We ran r²SCAN on Pb2GaTaO6 [R3] and found that its calculated band-gap energy is 3.43 eV.